Simulation summary

- Sc2FeIn8 (space group P4/mmm, tetragonal): r²SCAN magnetic moment 0.0 Bohr magnetons per atom
- Nb3Se4 (space group C2/m, monoclinic): r²SCAN magnetic moment 0.0 Bohr magnetons per atom
- ScTaFe4 (space group F-43m, cubic): r²SCAN magnetic moment 1.2 Bohr magnetons per atom
- C8H12CuN6O4 (space group P-1, triclinic): r2SCAN+rVV10 magnetic moment 0.0 Bohr magnetons per atom
- Cs2KPa2O7 (space group I4/mmm, tetragonal): r²SCAN magnetic moment 0.1 Bohr magnetons per atom
- Ag3CrSe4 (space group P-43m): r2SCAN+rVV10 magnetic moment 0.2 Bohr magnetons per atom
- Sc4RuIn (space group C2/c, monoclinic): r²SCAN magnetic moment 0.1 Bohr magnetons per atom
- V2CuAl3 (space group P63/mmc, hexagonal): r²SCAN magnetic moment 0.0 Bohr magnetons per atom
- NaNi3(CO3)4 (space group R32): r2SCAN+U magnetic moment 0.2 Bohr magnetons per atom
- MgVP2O7 (space group P-1): r2SCAN+U magnetic moment 0.0 Bohr magnetons per atom
- RbCo(SO4)2 (space group C2/m, monoclinic): r2SCAN+U magnetic moment 0.0 Bohr magnetons per atom
- PaMnAsO (space group P4/nmm): r²SCAN magnetic moment 0.8 Bohr magnetons per atom
- Sc2Ni9Al (space group P4/mmm): r²SCAN magnetic moment 0.2 Bohr magnetons per atom
- Tl3CrSe4 (space group I-43m, cubic): r2SCAN+rVV10 magnetic moment 0.1 Bohr magnetons per atom
- ScNi3Ge2 (space group P6/mmm): r²SCAN magnetic moment 0.2 Bohr magnetons per atom
- PdPt (space group Pmmn): r²SCAN magnetic moment 0.4 Bohr magnetons per atom